Computed values

- HfCp2Cl2 adsorbed on amorphous SiO2 with 4.1 F per nm², coverage 0.69 per nm², intact: rev-vdW-DF2//r2SCAN+rVV10 (remark: not checked against measurements; one small patch, and a learned potential made the glass; the surface is metastable, as it has a lower form) energy of adsorption, negative when adsorption is favorable -0.65 eV